Computed values

Formula & Symmetry & System & Method & Result \\
\hline
WTaS$_3$Se & #156 & - & r²SCAN & density of states within about 0.4 eV of the Fermi level 0.322 states/eV per atom \\
Fe$_2$Si & #164 & (10$\bar{1}$0) face, 13.6 Å slab & GGA-PBE & surface energy 2.1 J/m² \\